Computed values

Crystal; Symmetry; Case; Method; Result; observed
CuAu-type copper indium sulfide; -; -0.5% [110] uniaxial strain; rMS-RPBEl; "strong-absorption onset (α = 10 μm⁻¹) 1.705 eV; reflectance at 589 nm 25.05 %; refractive index at a wavelength of 589 nm 2.758; absorption index k at 589 nm 0.772; refractive index at a wavelength of 193 nm 1.895; absorption index k at 193 nm 1.680"; unstrained CuInS2 (chalcopyrite, I-42d): refractive index 2.6
TiK2Br4I2; #12; at 1.5 GPa; DD-r2SCANH; "strong-absorption onset (α = 10 μm⁻¹) 2.859 eV; reflectance at 589 nm 15.69 %; refractive index at a wavelength of 589 nm 2.312; absorption index k at 589 nm 0.000; refractive index at a wavelength of 193 nm 1.834; absorption index k at 193 nm 0.310"; -
InSbP2O8; #12; -; hybrid DFT (HSE06); "strong-absorption onset (α = 10 μm⁻¹) 5.514 eV; reflectance at 589 nm 6.753 %; refractive index at a wavelength of 589 nm 1.702; absorption index k at 589 nm 0.000; refractive index at a wavelength of 193 nm 2.080; absorption index k at 193 nm 0.645"; -
Sc2SSe2; I41md; at 2 GPa; DFT (PBEsol); "strong-absorption onset (α = 10 μm⁻¹) 2.300 eV; reflectance at 589 nm 27.93 %; refractive index at a wavelength of 589 nm 3.229; absorption index k at 589 nm 0.188; refractive index at a wavelength of 193 nm 1.347; absorption index k at 193 nm 1.300"; -
Mg2Cd2ZnTe5; Imm2; -; DFT (r2SCAN); "strong-absorption onset (α = 10 μm⁻¹) 2.863 eV; reflectance at 589 nm 24.48 %; refractive index at a wavelength of 589 nm 2.956; absorption index k at 589 nm 0.078; refractive index at a wavelength of 193 nm 1.844; absorption index k at 193 nm 2.267"; -
Mg2Ag3F7; #139; at 16 GPa; DFT (PBEsol); "strong-absorption onset (α = 10 μm⁻¹) 4.541 eV; reflectance at 589 nm 8.404 %; refractive index at a wavelength of 589 nm 1.816; absorption index k at 589 nm 0.025; refractive index at a wavelength of 193 nm 1.697; absorption index k at 193 nm 0.379"; -
Au2AlGaSe4; I-4; -; DFT (r2SCAN); "strong-absorption onset (α = 10 μm⁻¹) 1.850 eV; reflectance at 589 nm 34.10 %; refractive index at a wavelength of 589 nm 3.520; absorption index k at 589 nm 0.967; refractive index at a wavelength of 193 nm 2.236; absorption index k at 193 nm 1.760"; -
CaTi2O5; P-1; on the lattice of CaGe2O5; DFT (r2SCAN); "strong-absorption onset (α = 10 μm⁻¹) 3.892 eV; reflectance at 589 nm 16.01 %; refractive index at a wavelength of 589 nm 2.334; absorption index k at 589 nm 0.000; refractive index at a wavelength of 193 nm 2.322; absorption index k at 193 nm 1.161"; -
AlGa3In4As8; #115; -; r2SCAN0; "strong-absorption onset (α = 10 μm⁻¹) 2.789 eV; absorption index k at 193 nm 3.092"; -
rhombohedral double perovskite BiBa2SbO6; -; (0001) plane strained biaxially by +0.5%; DFT (PBEsol); "strong-absorption onset (α = 10 μm⁻¹) 2.724 eV; reflectance at 589 nm 20.16 %; refractive index at a wavelength of 589 nm 2.630; absorption index k at 589 nm 0.000; refractive index at a wavelength of 193 nm 2.171; absorption index k at 193 nm 1.104"; -
chalcopyrite magnesium silicon phosphide; -; +1% [100] uniaxial strain; DD-PBE0; "strong-absorption onset (α = 10 μm⁻¹) 3.360 eV; reflectance at 589 nm 25.55 %; refractive index at a wavelength of 589 nm 3.044; absorption index k at 589 nm 0.000; refractive index at a wavelength of 193 nm 1.919; absorption index k at 193 nm 2.660"; -
HgN4H8Cl2; #12; constrained to the ZnN4H8Cl2 lattice; DFT (PBEsol); "strong-absorption onset (α = 10 μm⁻¹) 4.614 eV; reflectance at 589 nm 11.92 %; refractive index at a wavelength of 589 nm 2.055; absorption index k at 589 nm 0.000; refractive index at a wavelength of 193 nm 1.940; absorption index k at 193 nm 0.947"; -
VNbCaO6; #2; P-1 ordering, 33% unlike pairs; hybrid DFT (HSE06); "strong-absorption onset (α = 10 μm⁻¹) 4.646 eV; reflectance at 589 nm 13.13 %; refractive index at a wavelength of 589 nm 2.137; absorption index k at 589 nm 0.000; refractive index at a wavelength of 193 nm 2.543; absorption index k at 193 nm 0.787"; -
ZnMgC; #131; -; hybrid DFT (HSE06); "strong-absorption onset (α = 10 μm⁻¹) 2.524 eV; reflectance at 589 nm 27.88 %; refractive index at a wavelength of 589 nm 3.218; absorption index k at 589 nm 0.238; refractive index at a wavelength of 193 nm 2.292; absorption index k at 193 nm 2.315"; -
SbVO4; #88; -; MS-PBEl; "strong-absorption onset (α = 10 μm⁻¹) 1.450 eV; reflectance at 589 nm 26.76 %; refractive index at a wavelength of 589 nm 2.950; absorption index k at 589 nm 0.713; refractive index at a wavelength of 193 nm 2.515; absorption index k at 193 nm 2.028"; -
GaAl3O4; #5; (001) plane strained biaxially by +1%; DFT (r2SCAN); "strong-absorption onset (α = 10 μm⁻¹) 3.015 eV; reflectance at 589 nm 13.61 %; refractive index at a wavelength of 589 nm 2.169; absorption index k at 589 nm 0.000; refractive index at a wavelength of 193 nm 1.917; absorption index k at 193 nm 0.705"; -